[CCSD(T)//ωB97X-D3(BJ)] reaction MoHCl3(g) + e⁻ → MoCl3⁺(g) + H⁻(g) + e⁻ (remark: not checked against measurements): thermochemical threshold energy at 0 K = 10.66 eV
[CCSD(T)//ωB97X-D3(BJ)] gas-phase dissociative ionization e⁻ + Mo(allyl)(CO) → Mo(allyl) + CO⁺ + 2 e⁻ (remark: not checked against measurements; some of this molecule's thresholds have a large triples correction; a ground state's spin is unsure): thermochemical threshold energy at 0 K = 15.61 eV
[ωB97M-V//ωB97X-D3(BJ)] gas-phase dissociative ionization e⁻ + GeHMe3 → GeHMe2⁺ + CH3 + 2 e⁻ (remark: not checked against measurements): thermochemical threshold energy at 0 K = 10.08 eV
[CCSD(T)//ωB97X-D3(BJ)] gas-phase dissociative ionization e⁻ + SiMe2(CF3) → SiMe(CF3)⁺ + CH3 + 2 e⁻ (remark: not checked against measurements): thermochemical threshold energy at 0 K = 11.67 eV
[B2GP-PLYP-D3(BJ)//ωB97X-D3(BJ)] gas-phase dissociative ionization e⁻ + SnH3(NHtBu) → SnH3⁺ + NHtBu + 2 e⁻ (remark: not checked against measurements): thermochemical threshold energy at 0 K = 10.49 eV
[ωB97M-V//ωB97X-D3(BJ)] PCl⁻ + F dissociation channel of electron attachment to an isolated PFCl molecule (remark: not checked against measurements): thermochemical threshold energy at 0 K = 3.75 eV
[PBE0-D3(BJ)//ωB97X-D3(BJ)] gas-phase dissociative ionization e⁻ + YCl2(NHMe) → YCl(NHMe) + Cl⁺ + 2 e⁻ (remark: not checked against measurements): thermochemical threshold energy at 0 K = 18.29 eV
[B2GP-PLYP-D3(BJ)//ωB97X-D3(BJ)] electron attachment to an isolated Ge(NH2)4 molecule with dissociation into neutral Ge(NH2)3 and the NH2⁻ anion (remark: not checked against measurements): thermochemical threshold energy at 0 K = 3.12 eV
[PBE0-D3(BJ)//ωB97X-D3(BJ)] CHF2CF⁺ formation from gas-phase CHF2CHF (e⁻ + CHF2CHF → CHF2CF⁺ + H + 2e⁻), parent molecule: 1,2,2-trifluoroethyl radical (remark: not checked against measurements): thermochemical threshold energy at 0 K = 14.05 eV
[CCSD(T)//ωB97X-D3(BJ)] the gas-phase dissociative ionization e⁻ + CFBrI2 → CBrI2 + F⁺ + 2 e⁻: thermochemical threshold energy at 0 K = 21.57 eV
[B2GP-PLYP-D3(BJ)//ωB97X-D3(BJ)] the gas-phase dissociative ionization e⁻ + Ge(SiMe3)Cl3 → GeCl3 + SiMe3⁺ + 2 e⁻ (remark: not checked against measurements): thermochemical threshold energy at 0 K = 9.64 eV
[ωB97M-V//ωB97X-D3(BJ)] the gas-phase dissociative ionization e⁻ + AlH(NiPr2) → Al(NiPr2)⁺ + H + 2 e⁻ (remark: not checked against measurements): thermochemical threshold energy at 0 K = 9.07 eV
[PBE0-D3(BJ)//ωB97X-D3(BJ)] WF3⁻ + F dissociation channel of electron attachment to an isolated WF4 molecule (remark: not checked against measurements): thermochemical threshold energy at 0 K = 4.11 eV
[PBE0-D3(BJ)//ωB97X-D3(BJ)] gas-phase electron-impact dissociative ionization WHCl5 + e⁻ → Cl⁺ + WHCl4 + 2e⁻ (remark: not checked against measurements): thermochemical threshold energy at 0 K = 15.23 eV
[ωB97M-V//ωB97X-D3(BJ)] the gas-phase ion-pair formation e⁻ + MoO2(NMe2)2 → MoO2(NMe2)⁻ + NMe2⁺ + e⁻ (remark: not checked against measurements; a ground state's spin is unsure; the ion is taken intact, though it has a lower isomer): thermochemical threshold energy at 0 K = 10.45 eV
[r²SCAN-D4//ωB97X-D3(BJ)] the gas-phase dissociative electron attachment e⁻ + PtO(OH) → PtO + OH⁻ (remark: not checked against measurements): thermochemical threshold energy at 0 K = 1.92 eV
[ωB97M-V//ωB97X-D3(BJ)] gas-phase ion-pair formation e⁻ + imidazole → C3H3N2⁺ (SMILES C1=CN=C[N]1) + H⁻ + e⁻ (remark: not checked against measurements): thermochemical threshold energy at 0 K = 12.84 eV
[ωB97M-V//ωB97X-D3(BJ)] TaClBr⁺ formation from gas-phase TaClBr2 (e⁻ + TaClBr2 → TaClBr⁺ + Br + 2e⁻) (remark: not checked against measurements; a ground state's spin is unsure): thermochemical threshold energy at 0 K = 11.69 eV
[B2GP-PLYP-D3(BJ)//ωB97X-D3(BJ)] the gas-phase dissociative electron attachment e⁻ + SiMe3(iBu) → SiMe3 + iBu⁻ (remark: not checked against measurements): thermochemical threshold energy at 0 K = 3.73 eV
[B2GP-PLYP-D3(BJ)//ωB97X-D3(BJ)] gas-phase dissociative electron attachment e⁻ + CoCp(CO)(N2) → Co(CO)(N2)⁻ + Cp (remark: not checked against measurements; the double hybrid and the other functionals disagree; a ground state's spin is unsure): thermochemical threshold energy at 0 K = 3.79 eV
[B2GP-PLYP-D3(BJ)//ωB97X-D3(BJ)] gas-phase ion-pair formation e⁻ + Ni(CO)2(py) → Ni(CO)(py)⁻ + CO⁺ + e⁻, py: pyridine (remark: not checked against measurements; the double hybrid and the other functionals disagree; spin-contaminated; an electronic state is unsure): thermochemical threshold energy at 0 K = 17.06 eV
[r²SCAN-D4//ωB97X-D3(BJ)] gas-phase dissociative ionization e⁻ + Zn(CH2SiMe3)Cl → ZnCl + CH2SiMe3⁺ (rearranged) + 2 e⁻ (remark: not checked against measurements): thermochemical threshold energy at 0 K = 9.62 eV
[ωB97M-V//ωB97X-D3(BJ)] gas-phase dissociative electron attachment e⁻ + InMeBr → InMe + Br⁻ (remark: not checked against measurements): thermochemical threshold energy at 0 K = -1.04 eV
[B2GP-PLYP-D3(BJ)//ωB97X-D3(BJ)] the gas-phase dissociative ionization e⁻ + IrCl(OH) → IrCl⁺ + OH + 2 e⁻ (remark: not checked against measurements): thermochemical threshold energy at 0 K = 12.89 eV
[PBE0-D3(BJ)//ωB97X-D3(BJ)] dissociative electron attachment to gas-phase AlO2 yielding O⁻ and AlO (remark: not checked against measurements): thermochemical threshold energy at 0 K = 2.36 eV
[ωB97M-V//ωB97X-D3(BJ)] gas-phase electron-impact dissociative ionization SiHBr + e⁻ → H⁺ + SiBr + 2e⁻ (remark: not checked against measurements): thermochemical threshold energy at 0 K = 16.57 eV
[r²SCAN-D4//ωB97X-D3(BJ)] gas-phase dissociative ionization e⁻ + Ir(EtCp) → Ir⁺ + EtCp + 2 e⁻ (remark: not checked against measurements; includes a large, rough spin-orbit shift; a ground state's spin is unsure): thermochemical threshold energy at 0 K = 11.91 eV
[r²SCAN-D4//ωB97X-D3(BJ)] capture of a free electron by vapor-phase AlCl3(CO) with dissociation to AlCl3⁻ + CO (remark: not checked against measurements): thermochemical threshold energy at 0 K = -0.90 eV
[ωB97M-V//ωB97X-D3(BJ)] reaction CFClI2(g) + e⁻ → CFI2⁺(g) + Cl⁻(g) + e⁻ (remark: not checked against measurements): thermochemical threshold energy at 0 K = 7.24 eV
[CCSD(T)//ωB97X-D3(BJ)] the gas-phase ion-pair formation e⁻ + SiF(SH) → SiF⁺ + SH⁻ + e⁻ (remark: not checked against measurements): thermochemical threshold energy at 0 K = 8.83 eV
[CCSD(T)//ωB97X-D3(BJ)] the gas-phase dissociative ionization e⁻ + BH(AsH3) → B(AsH3) + H⁺ + 2 e⁻ (remark: not checked against measurements; a ground state's spin is unsure; a species has a lower, rearranged form; the neutral has a lower form): thermochemical threshold energy at 0 K = 17.10 eV
[CCSD(T)//ωB97X-D3(BJ)] gas-phase dissociative attachment (e + BH(NH3) → H + B(NH3)⁻, anion made up of weakly associated fragments) (remark: not checked against measurements; a ground state's spin is unsure; spin-contaminated): thermochemical threshold energy at 0 K = -0.12 eV